Task: estimate the PBEsol result for a neutral vacancy on the K sublattice (VK) in RbKMnF6 (F-43m, cubic) (36-atom supercell, elemental reference states).
Answer: defect formation enthalpy ΔHf 5.78 eV

Q: What does r²SCAN give for a neutral vacancy on the K sublattice (VK) in KBrF4 (I4/mcm, tetragonal) (24-atom supercell, elemental reference states)?
A: The defect formation enthalpy ΔHf is 6.57 eV.

Q: What does HSE06+D3(BJ) give for a neutral vacancy on the Te sublattice (VTe) (site 2 of 8) in Bi4Sb2SeTe8 (P3m1, trigonal) (45-atom supercell, elemental reference states) (remark: doubtful: it includes the strain energy of another functional's geometry)?
A: The defect formation enthalpy ΔHf is 2.19 eV.

Q: What does LDA give for a neutral Ge-on-Si antisite (GeSi) (site 5 of 14) in GeSi7 (P1, triclinic) (Si-rich case, periodic cell with 32 atoms) (remark: doubtful: it includes the strain energy of another functional's geometry)?
A: The defect formation enthalpy ΔHf is -0.06 eV.

Q: What does r²SCAN give for a neutral Ga-on-Co antisite in AgCo2GaF8 (Cmmm) (24-atom cell, from the pure elements) (remark: not the ground state)?
A: The defect formation enthalpy ΔHf is -0.28 eV.

Q: What does LDA give for a neutral native Ti interstitial (Ti_i) in Ti4N3 (Cmmm, orthorhombic) (N-rich case, periodic cell with 28 atoms) (remark: doubtful: it includes the strain energy of another functional's geometry)?
A: The defect formation enthalpy ΔHf is 9.44 eV.

Task: estimate the AM05 result for a neutral Sr vacancy in Na2SrSnI6 (R3) (40-atom cell, from the pure elements) (remark: doubtful: it includes the strain energy of another functional's geometry).
Answer: defect formation enthalpy ΔHf 5.77 eV

Q: What does SOGGA give for a neutral vacancy on the As sublattice (VAs) (site 1 of 2) in Y6As3TeS2 (C2/m, monoclinic) (36-atom supercell, elemental reference states) (remark: doubtful: it includes the strain energy of another functional's geometry)?
A: The defect formation enthalpy ΔHf is 3.80 eV.

Task: estimate the vdW-DF2 result for a neutral W vacancy in CrTiWN3 (P3m1) (24-atom cell, from the pure elements) (remark: doubtful: it includes the strain energy of another functional's geometry).
Answer: defect formation enthalpy ΔHf 0.34 eV

Task: estimate the r²SCAN result for a neutral vacancy on the Ge sublattice (VGe) (5-fold site) in Ir5Ge7 (I4mm, tetragonal) (Ge-rich case, periodic cell with 36 atoms).
Answer: defect formation enthalpy ΔHf 2.27 eV

Q: What does HSE06 give for a neutral vacancy on the C sublattice (v_C) (site 3 of 3) in Nb2VWC3 (R3m, rhombohedral) (28-atom supercell, elemental reference states) (remark: doubtful: it includes the strain energy of another functional's geometry)?
A: The defect formation enthalpy ΔHf is 2.96 eV.

Q: What does r²SCAN+D3(BJ) give for a neutral native Ga interstitial (Ga_i) in Sr3Ga2As4 (C2/c, monoclinic) (36-atom supercell, elemental reference states) (remark: doubtful: it includes the strain energy of another functional's geometry)?
A: The defect formation enthalpy ΔHf is 1.99 eV.

Task: estimate the PBEsol result for a neutral vacancy on the Mg sublattice (VMg) (site 2 of 5) in Mg15Sb (P-6m2, hexagonal) (Sb-rich case, periodic cell with 48 atoms).
Answer: defect formation enthalpy ΔHf 0.93 eV

Task: estimate the LDA result for a neutral Ga-on-P antisite (next to 2 Ga and 2 In) in In6Ga2P3As5 (P1) (32-atom cell, from the pure elements) (remark: doubtful: it includes the strain energy of another functional's geometry).
Answer: defect formation enthalpy ΔHf 1.64 eV

Q: What does PBEsol give for a neutral Zr interstitial in ScZr4N (P-1) (36-atom cell, from the pure elements)?
A: The defect formation enthalpy ΔHf is 2.67 eV.

Q: What does SevenNet-0 (machine-learned potential) give for the neutral Li interstitial (Li_i) in Ba2Zr6O13 (C2/m, monoclinic) (42-atom supercell, elemental reference states) (remark: doubtful: it relaxed to a cell whose proportions differ from the given one's by over 8%)?
A: The defect formation enthalpy ΔHf is 0.83 eV.

Q: What does r²SCAN give for a neutral Sc-on-Al antisite (ScAl) in Sc9HfAl2 (P4/mmm, tetragonal) (24-atom supercell, elemental reference states)?
A: The defect formation enthalpy ΔHf is 1.65 eV.

Task: estimate the SevenNet-l3i5 (machine-learned potential) result for the neutral O interstitial (O_i) in Sc3TaPt12 (P4/mmm, tetragonal) (32-atom supercell, elemental reference states).
Answer: defect formation enthalpy ΔHf 0.19 eV

Task: estimate the SevenNet-l3i5 (machine-learned potential) result for a neutral Ga-on-Cr antisite (GaCr) (site 1 of 2) in Cr4AuGaC2 (P-6m2, hexagonal) (32-atom supercell, elemental reference states).
Answer: defect formation enthalpy ΔHf 1.58 eV

Q: What does vdW-DF3-opt1 give for a neutral vacancy on the Al sublattice (VAl) (site 4 of 5) in Ga2Al5As7 (R3m, rhombohedral) (42-atom supercell, elemental reference states) (remark: doubtful: it includes the strain energy of another functional's geometry)?
A: The defect formation enthalpy ΔHf is 3.91 eV.

Task: estimate the PBEsol result for a neutral Ca vacancy in PbFCl-type CaHCl (P4/nmm) (48-atom cell, from the pure elements).
Answer: defect formation enthalpy ΔHf 7.78 eV

Q: What does r²SCAN give for a neutral vacancy on the Cd sublattice (VCd) in KAgCdS2 (P2/c, monoclinic) (30-atom supercell, elemental reference states)?
A: The defect formation enthalpy ΔHf is 2.76 eV.

Q: What does MS1 give for a neutral Pd-on-Sb antisite in TiPd5Sb (P4/mmm) (28-atom cell, from the pure elements) (remark: doubtful: it includes the strain energy of another functional's geometry)?
A: The defect formation enthalpy ΔHf is 0.77 eV.

Q: What does rVV10 give for a neutral Th vacancy in ThNAt (P4/nmm) (24-atom cell, from the pure elements)?
A: The defect formation enthalpy ΔHf is 11.84 eV.

Task: estimate the optB86b-vdW result for a neutral native Mg interstitial (Mg_i) in MgCd5Te6 (P2, monoclinic) (24-atom supercell, elemental reference states) (remark: doubtful: it includes the strain energy of another functional's geometry).
Answer: defect formation enthalpy ΔHf 1.32 eV

Task: estimate the LDA result for a neutral vacancy on the Co sublattice (VCo) (6-fold site) in Zr4Co7Ge3Si3 (R3m, rhombohedral) (34-atom supercell, elemental reference states) (remark: doubtful: it includes the strain energy of another functional's geometry).
Answer: defect formation enthalpy ΔHf 2.53 eV

Task: estimate the r²SCAN result for a neutral Fe vacancy in NbFe4Pd (F-43m) (24-atom cell, from the pure elements).
Answer: defect formation enthalpy ΔHf 1.62 eV

Task: estimate the r²SCAN result for a neutral Cs vacancy (next to 4 Bi and 7 Cs) in Cs5KBi2 (P-6m2) (32-atom cell, from the pure elements).
Answer: defect formation enthalpy ΔHf 0.91 eV

Q: What does rVV10 give for a neutral Bi vacancy in Bi2Sb2SeTe5 (C2/m) (30-atom cell, from the pure elements)?
A: The defect formation enthalpy ΔHf is 2.43 eV.

Q: What does r²SCAN+rVV10 give for a neutral In-on-Ti antisite (InTi) in TiRuRhIn (F-43m, cubic) (32-atom supercell, elemental reference states)?
A: The defect formation enthalpy ΔHf is 1.66 eV.

Q: What does r²SCAN+rVV10 give for a neutral native W interstitial (W_i) in WMo2VSe8 (Pmm2, orthorhombic) (24-atom supercell, elemental reference states) (remark: doubtful: it includes the strain energy of another functional's geometry)?
A: The defect formation enthalpy ΔHf is 3.76 eV.

Task: estimate the r²SCAN result for a neutral vacancy on the Sn sublattice (VSn) (site 1 of 2) in PbSn4Te5 (C2/m, monoclinic) (30-atom supercell, elemental reference states).
Answer: defect formation enthalpy ΔHf 0.60 eV